{"compound": "YB3O6", "space_group": "Ibam", "method": "r2SCAN meta-GGA", "magnetization M [μ_B/atom]": 0.00}
{"compound": "PbSb2O6-type SrSb2O6", "space_group": "P-31m", "method": "HSE06 hybrid DFT", "calculated Eg^dir [eV]": 5.11}
{"compound": "ScNiAl", "space_group": "Cmcm", "method": "DFT (PBE)", "enthalpy of formation [eV atom⁻¹]": -0.62}
{"compound": "Ni3V3S8", "space_group": "Cm", "method": "r2SCAN meta-GGA", "remark": "the magnetic order is undecided", "magnetization M [μ_B/atom]": 0.21}
{"compound": "RbAgCl2", "space_group": "Pa-3", "method": "r2SCAN meta-GGA", "V/N [Å^3/atom]": 32.1}
{"compound": "NaCuMnO4", "space_group": "Pm", "method": "r²SCAN+U", "remark": "the magnetic order is undecided", "magnetization M [μ_B/atom]": 0.14}
{"compound": "TlScTe2", "space_group": "R-3m", "method": "r²SCAN+rVV10", "magnetization M [μ_B/atom]": 0.00}
{"compound": "Li4BaTe3", "space_group": "R-3m", "method": "r2SCAN meta-GGA", "magnetization M [μ_B/atom]": 0.00}
{"compound": "HfNI", "space_group": "R-3m", "method": "DFT (PBE)", "enthalpy of formation [eV atom⁻¹]": -1.37}
{"compound": "TlZnCl3", "space_group": "Cmcm", "method": "DD-r²SCANH with spin-orbit coupling", "calculated Eg [eV]": 4.83}
{"compound": "HfSe3", "space_group": "P21/m", "method": "r²SCAN+rVV10", "volumetric mass density [g/cm3]": 7.30, "energy relative to competing phases [meV atom⁻¹]": -14, "cohesive energy Ec [eV atom⁻¹]": 4.87}
{"compound": "Ba2MgF6", "space_group": "P-3m1", "method": "HSE06 hybrid DFT", "magnetization M [μ_B/atom]": 0.00}